DFT results

- Rb2AgF5 (P4/mmm, #123): PBEsol+SOC density of states within about 0.2 eV of the Fermi level 0.665 states/eV per atom
- Y3Cd2Ag (P4/mmm): HISS+SOC calculated band gap 0.0 eV
- BaFeSO (P21/m): PBEsol+DMFT largest lasting moment of a d shell in the paramagnet 3.765 μB, largest instantaneous moment of a d shell 3.800 μB
- VPt (Cmmm, #65): r²SCAN density of states within about 0.2 eV of the Fermi level 0.866 states/eV per atom, mean Fermi velocity 3.096 10⁵ m/s
- Sr2N2Cl (C2/c), -3% biaxial strain in the (001) plane: r2SCAN+rVV10 density of states within about 0.2 eV of the Fermi level 0.409 states/eV per atom, energy relative to the unstrained cell 11.95 meV/atom, mean in-plane stress, positive in tension -3.555 GPa
- MgInCu4 (F-43m, #216): r2SCAN+SOC volume 14 Å³ per atom
- Ca2IrAgC (P4/mmm, #123): HSEsol volume 20 Å³ per atom
- Ge3S3SeTe2 (P31m): r2SCAN+D3(BJ) (remark: without LO-TO splitting) highest zone-center phonon frequency 327 cm⁻¹
- MgHfZrIn3 (I4/mmm): PBEsol density of states within about 0.4 eV of the Fermi level 0.548 states/eV per atom, highest zone-centre vibration of the computed cell 227.8 cm⁻¹
- TiNb2Si2C5 (P3m1, #156): PET-MAD-S 1.6 (machine-learned potential) lowest optical phonon at the zone centre (negative if imaginary) 94.90 cm⁻¹
- AuCuIn2S4 (I-4, #82): PET-OMAD-S (machine-learned potential) (remark: without LO-TO splitting) highest zone-center phonon frequency 306 cm⁻¹
- Mg3HgZn4S8 (P3m1, #156): r²SCAN lowest optical phonon at the zone centre (negative if imaginary) 21.66 cm⁻¹, mean lattice thermal conductivity at 300 K 4.619 W/(m K), lattice thermal conductivity across the c axis at 300 K 6.251 W/(m K), mean lattice thermal conductivity at 300 K with a single isotope of each element 4.823 W/(m K)
- Li3AsSe3S (Cm), on the lattice of Li3SbSe3S: PBEsol calculated band gap 1.4 eV
- CrTaAs2 (P-3m1, #164): optPBE-vdW formation energy -0.2 eV per atom
- W6MoRh (Cmmm, #65): r2SCAN+SOC density of states within about 0.2 eV of the Fermi level 0.886 states/eV per atom
- YbNi4Au (F-43m): PBEsol density 12.56 g/cm³, mean distance to the nearest neighbour 2.550 Å
- Sc4In2AlN7 (R3m, #160): HSE06 calculated smallest direct gap 2.916 eV
- Be2RuH6 (Fm-3m, #225): PBEsol hole mass (harmonic mean over directions) 0.394 m_e, shear modulus (Hill average) 35.08 GPa, Young's modulus (Hill average) 95.56 GPa, elastic constant C11 154.2 GPa, elastic constant C12 95.94 GPa
- Li2ZnGeTe4 (I-42m): TASK mean electron effective mass 0.30 electron masses
- AgTaWMo (Pmmm, #47): PBEsol Poisson's ratio (Hill average) 0.381, longitudinal speed of sound in a polycrystal 4.662 km/s, transverse speed of sound in a polycrystal 2.047 km/s, elastic Debye temperature 272.1 K
- cubic Hf3N4 (I-43d, #220): DD-RSH-CAM calculated band gap 1.9 eV [experiment: band gap = 1.8 eV (cubic (c-Hf3N4))]
- Mg3Au2Zn (Cmmm, #65): r²SCAN lattice constant a 4.605 Å, lattice constant b 13.87 Å, lattice constant c 3.269 Å, density 8.462 g/cm³, mean distance to the nearest neighbour 2.797 Å
- MoPd5 (Cmmm, #65): PBEsol (remark: without LO-TO splitting) highest zone-center phonon frequency 225 cm⁻¹
- CsRbNa2Ti2O6 (Amm2, #38): r²SCAN (remark: doubtful) hole mass (harmonic mean over directions) 2.011 m_e